Simulation summary

## CaMgNi4 (F-43m), Ag substituting for Mg, 1 in 4
GGA-PBE results
remark: doubtful: it includes the strain energy of another functional's geometry
substitution energy: 0.5 eV